DFT results

Calculations on the band of the Si-O stretch of OH bonded to Si (2 modes per cell) at the reacting site after the step O-HfBr3* + NH3 → O-HfBr2(NH2)* + HBr (earlier: HfBr4 binds at O-H and loses Br as HBr) on α-cristobalite SiO2(101) with 4.9 single silanols per nm² (1.6 nm² cell) with r²SCAN+rVV10 (remark: not checked against measurements; the product may have lower forms) yield an integrated IR absorption intensity per cell, polarised along the surface normal of 55 km/mol.